Within r2SCAN+U, K2Ni2O3 (P21/c) is found to have an average volume per atom of 14.7 A^3/atom.